Computed values

HgMg4Te5 (R3m, no. 160) / r²SCAN / density 4.553 g/cm³ / mean distance to the nearest neighbour 2.805 Å / lattice constant a 4.594 Å / lattice constant c 56.03 Å / mean distance from the Mg site to its 4 nearest neighbours 2.803 Å
BiZnBaBr (R-3m, no. 166) / r²SCAN / density 5.851 g/cm³ / mean distance to the nearest neighbour 3.014 Å / lattice constant a 4.800 Å / lattice constant c 41.95 Å / mean distance from the Zn site to its 4 nearest neighbours 2.854 Å